Calculated properties

## GB diffusion of Br in the Σ5 (310)[001] symmetric tilt GB of fcc Rh
RPBE results
remark: the same calculation in r2SCAN missed its lab check
segregation energy referenced to the solute's lowest-energy site in bulk Rh (negative values favor segregation): -1.38 eV

## interfacial diffusion of W at the Rh(111)/α-Al2O3(0001) coincidence interface with Al termination, surface cell ratio 3:1, misorientation 30°, ε1 = -2.2% and ε2 = -2.2% in Al2O3
r²SCAN results
remark: this method missed its lab check; an idealized interface; the cell's two interfaces act on each other across the thin layer
segregation energy referenced to the solute's lowest-energy site in bulk Rh (negative values favor segregation): -0.33 eV

## Co diffusion along the coincidence interface of Rh(111) with β-Si3N4(0001), matched at 25:3 surface cells, rotated by 30°, Si3N4 strained by 2% and 2%
r²SCAN results
remark: this method missed its lab check; an idealized interface
segregation energy referenced to the solute's lowest-energy site in bulk Rh (negative values favor segregation): -0.33 eV

## in-plane Ge diffusion at the Rh(111)/TiN(111) coincidence interface (Ti-terminated TiN), surface cell ratio 16:13, misorientation 13.9°, ε1 = -0.4% and ε2 = -0.4% in TiN
PBEsol results
remark: the same calculation in r2SCAN missed its lab check; an idealized interface; metastable, as the host can rebuild around the defect
segregation energy referenced to the solute's lowest-energy site in bulk Rh (negative values favor segregation): -0.11 eV